Calculated properties

Calculations on VNIBr₃ in P1̄ with rVV10 (remark: without LO-TO splitting) yield a highest Γ-point phonon frequency of 1010 cm⁻¹. With PBEsol, we obtain for hcp Al in P6₃/mmc (-0.8% axial strain in the [0001] direction) (remark: without LO-TO splitting) a highest Γ-point phonon frequency of 329 cm⁻¹. Calculations on h-TiAl₂ (under +2.25% shear between [100] and [001]) with MACE-MPA-0 (machine-learned potential) (remark: without LO-TO splitting) yield a highest Γ-point phonon frequency of 345 cm⁻¹. Calculations on K₂Na₂SeTe in P4mm with LDA (remark: without LO-TO splitting) yield a highest Γ-point phonon frequency of 207 cm⁻¹. Calculations on NbPd2Al in P4/mmm (at 6 GPa) with HISS (remark: without LO-TO splitting) yield a highest Γ-point phonon frequency of 327 cm⁻¹. Calculations on AgBi₃O₆ in P2/m (with the lattice vectors of CuBi₃O₆) with r2SCAN (remark: without LO-TO splitting) yield a highest Γ-point phonon frequency of 602 cm⁻¹. Calculations on Hf₅Pt₃ in P4̄m2 with r2SCAN (remark: without LO-TO splitting) yield a highest Γ-point phonon frequency of 231 cm⁻¹. With r2SCAN, we obtain for double perovskite NaLa₂TaO₆ ((010) biaxial strain, ε∥ = -2.4%, ε⊥ = 0) (remark: without LO-TO splitting) a highest Γ-point phonon frequency of 761 cm⁻¹.